Simulation summary

a bilayer of GaSe-type GaInSe2 (Se-In-Ga-Se from the bottom) on SnSe2 in AbC CbbC stacking (sites lettered from the bottom, anions in capitals, strained to a common lattice) was studied in HSE06-D3(BJ) on r²SCAN+rVV10 geometries (remark: not checked against measurements), where its electrostatic potential step (vacuum above minus below) equals 276.8 mV.